DFT results

AlIr$_{3}$Pr$_{2}$ (P6$_{3}$/mmc, no. 194) / GGA-PBEsol / density 13.26 g/cm3 / decomposition energy ΔE$_{d}$ (compound minus competing phases) -25 meV/atom / electronic DOS g(E$_{F}$) 0.42 per eV per atom
2H-BaNiO3 / r2SCAN meta-GGA / density 6.13 g/cm3 / cohesive energy (E$_{coh}$) 5.00 eV/atom
ordered CdTe$_{0.2}$S$_{0.8}$ (I$\bar{4}$, no. 82) / r²SCAN+rVV10 / density 5.09 g/cm3 / decomposition energy ΔE$_{d}$ (compound minus competing phases) 16 meV/atom / cohesive energy (E$_{coh}$) 2.86 eV/atom
Y2InS (P63/mmc) / r2SCAN meta-GGA / density 5.34 g/cm3 / decomposition energy ΔE$_{d}$ (compound minus competing phases) 40 meV/atom / cohesive energy (E$_{coh}$) 4.81 eV/atom / electronic DOS g(E$_{F}$) 0.50 per eV per atom
BCoDy (P4/nmm, no. 129) / r²SCAN+rVV10 / density 8.35 g/cm3 / decomposition energy ΔE$_{d}$ (compound minus competing phases) -8 meV/atom / electronic DOS g(E$_{F}$) 0.45 per eV per atom
CePd2Ge2 (I4/mmm, tetragonal) / r2SCAN meta-GGA / density 8.69 g/cm3 / decomposition energy ΔE$_{d}$ (compound minus competing phases) -27 meV/atom / cohesive energy (E$_{coh}$) 4.83 eV/atom / electronic DOS g(E$_{F}$) 0.57 per eV per atom
Gd3AlO6 (Cmc21) / r2SCAN meta-GGA / density 7.25 g/cm3 / decomposition energy ΔE$_{d}$ (compound minus competing phases) 12 meV/atom / cohesive energy (E$_{coh}$) 6.90 eV/atom
Chevrel-phase PrMo6S8 / r2SCAN meta-GGA / density 5.77 g/cm3 / decomposition energy ΔE$_{d}$ (compound minus competing phases) -52 meV/atom / electronic DOS g(E$_{F}$) 0.40 per eV per atom